DFT results

AgPt(SO<sub>4</sub>)<sub>2</sub> (C2/m) / r²SCAN and HSE06 / wavenumber of the most intense infrared band: 846 1/cm / intensity of the strongest IR band: 3820 km/mol / sum of infrared (IR) band intensities: 9229 km/mol / ω<sub>LO</sub>,max: 1294 1/cm
LaAlTe<sub>2</sub> (Pm) / r²SCAN+rVV10 and r²SCAN / wavenumber of the most intense infrared band: 174 1/cm / intensity of the strongest IR band: 297 km/mol / sum of infrared (IR) band intensities: 1096 km/mol / ω<sub>LO</sub>,max: 292 1/cm
LiBaSb (P6<sub>3</sub>/mmc) / r²SCAN+rVV10 and r²SCAN / wavenumber of the most intense infrared band: 332 1/cm / intensity of the strongest IR band: 310 km/mol / sum of infrared (IR) band intensities: 756 km/mol / ω<sub>LO</sub>,max: 348 1/cm
Bi<sub>4</sub>Sb<sub>2</sub>S<sub>9</sub> (C2/c) / r²SCAN+rVV10 and r²SCAN / wavenumber of the most intense infrared band: 183 1/cm / intensity of the strongest IR band: 2689 km/mol / sum of infrared (IR) band intensities: 11846 km/mol / ω<sub>LO</sub>,max: 315 1/cm
MgAl<sub>2</sub>Se<sub>4</sub> (I-4) / r²SCAN+rVV10 and r²SCAN / wavenumber of the most intense infrared band: 339 1/cm / intensity of the strongest IR band: 636 km/mol / sum of infrared (IR) band intensities: 2323 km/mol / ω<sub>LO</sub>,max: 408 1/cm
MgCr5S8 (I-4m2) / r²SCAN+U and HSE06 / wavenumber of the most intense infrared band: 321 1/cm / intensity of the strongest IR band: 1019 km/mol / sum of infrared (IR) band intensities: 4008 km/mol / ω<sub>LO</sub>,max: 412 1/cm
Ca3SeS2 (Immm) / r2SCAN meta-GGA / wavenumber of the most intense infrared band: 221 1/cm / intensity of the strongest IR band: 765 km/mol / sum of infrared (IR) band intensities: 2406 km/mol / ω<sub>LO</sub>,max: 329 1/cm
PaCl4 (I41/amd) / r²SCAN+rVV10 and HSE06 / wavenumber of the most intense infrared band: 223 1/cm / intensity of the strongest IR band: 669 km/mol / sum of infrared (IR) band intensities: 1312 km/mol / ω<sub>LO</sub>,max: 308 1/cm
LaTaN3 (Cm) / r2SCAN meta-GGA / wavenumber of the most intense infrared band: 296 1/cm / intensity of the strongest IR band: 2698 km/mol / sum of infrared (IR) band intensities: 9984 km/mol / ω<sub>LO</sub>,max: 869 1/cm
Cu<sub>2</sub>ZnO<sub>3</sub> (Pmmn) / r²SCAN and HSE06 / wavenumber of the most intense infrared band: 478 1/cm / intensity of the strongest IR band: 1073 km/mol / sum of infrared (IR) band intensities: 2996 km/mol / ω<sub>LO</sub>,max: 648 1/cm
Ag<sub>3</sub>(NO<sub>3</sub>)<sub>2</sub>(N<sub>3</sub>) (Cmc2<sub>1</sub>) / r2SCAN meta-GGA / wavenumber of the most intense infrared band: 2064 1/cm / intensity of the strongest IR band: 4721 km/mol / sum of infrared (IR) band intensities: 9248 km/mol / ω<sub>LO</sub>,max: 2141 1/cm
AgGaGeSe4 (I-4) / r²SCAN+rVV10 and r²SCAN / wavenumber of the most intense infrared band: 241 1/cm / intensity of the strongest IR band: 447 km/mol / sum of infrared (IR) band intensities: 1147 km/mol / ω<sub>LO</sub>,max: 292 1/cm
SrSeO<sub>3</sub> (Pnma) / r2SCAN meta-GGA / wavenumber of the most intense infrared band: 705 1/cm / intensity of the strongest IR band: 612 km/mol / sum of infrared (IR) band intensities: 2240 km/mol / ω<sub>LO</sub>,max: 821 1/cm
HgGa<sub>4</sub>P<sub>4</sub>Se (R3m) / r2SCAN meta-GGA / wavenumber of the most intense infrared band: 347 1/cm / intensity of the strongest IR band: 970 km/mol / sum of infrared (IR) band intensities: 3022 km/mol / ω<sub>LO</sub>,max: 386 1/cm
ZnSb<sub>2</sub>O<sub>6</sub> (P4<sub>2</sub>/mnm) / r2SCAN meta-GGA / wavenumber of the most intense infrared band: 647 1/cm / intensity of the strongest IR band: 2005 km/mol / sum of infrared (IR) band intensities: 6636 km/mol / ω<sub>LO</sub>,max: 790 1/cm
Ag5(AsO4)Se (P4/nmm) / r2SCAN meta-GGA / wavenumber of the most intense infrared band: 774 1/cm / intensity of the strongest IR band: 1306 km/mol / sum of infrared (IR) band intensities: 4197 km/mol / ω<sub>LO</sub>,max: 821 1/cm
BaSrSeS (R3m) / r²SCAN+rVV10 and r²SCAN / wavenumber of the most intense infrared band: 170 1/cm / intensity of the strongest IR band: 519 km/mol / sum of infrared (IR) band intensities: 1123 km/mol / ω<sub>LO</sub>,max: 253 1/cm
SrPdRhO<sub>6</sub> (P312) / r²SCAN and HSE06 / wavenumber of the most intense infrared band: 501 1/cm / intensity of the strongest IR band: 4663 km/mol / sum of infrared (IR) band intensities: 8793 km/mol / ω<sub>LO</sub>,max: 642 1/cm
CaNb<sub>4</sub>O<sub>11</sub> (P6<sub>3</sub>22) / r2SCAN meta-GGA / wavenumber of the most intense infrared band: 68 1/cm / intensity of the strongest IR band: 5909 km/mol / sum of infrared (IR) band intensities: 35429 km/mol / ω<sub>LO</sub>,max: 883 1/cm
KReO4 (I41/a) / r2SCAN meta-GGA / wavenumber of the most intense infrared band: 923 1/cm / intensity of the strongest IR band: 949 km/mol / sum of infrared (IR) band intensities: 1840 km/mol / ω<sub>LO</sub>,max: 972 1/cm
Y2CrO6 (I-42m) / r2SCAN meta-GGA / wavenumber of the most intense infrared band: 892 1/cm / intensity of the strongest IR band: 2701 km/mol / sum of infrared (IR) band intensities: 8086 km/mol / ω<sub>LO</sub>,max: 1049 1/cm
NiSn(BO<sub>3</sub>)<sub>2</sub> (R-3) / r²SCAN+U and HSE06 / wavenumber of the most intense infrared band: 1245 1/cm / intensity of the strongest IR band: 5350 km/mol / sum of infrared (IR) band intensities: 8045 km/mol / ω<sub>LO</sub>,max: 1406 1/cm
BiNiO(AsO4) (P-1) / r²SCAN+U and HSE06 / wavenumber of the most intense infrared band: 788 1/cm / intensity of the strongest IR band: 891 km/mol / sum of infrared (IR) band intensities: 5506 km/mol / ω<sub>LO</sub>,max: 886 1/cm
BiNbF<sub>10</sub> (P-1) / r²SCAN+rVV10 and r²SCAN / wavenumber of the most intense infrared band: 680 1/cm / intensity of the strongest IR band: 477 km/mol / sum of infrared (IR) band intensities: 2960 km/mol / ω<sub>LO</sub>,max: 771 1/cm